Calculated properties

[DFT (PBE)] MgSn2O3(010) slab (No. 11), 4.0 Å thick film: ionization energy = 4.86 eV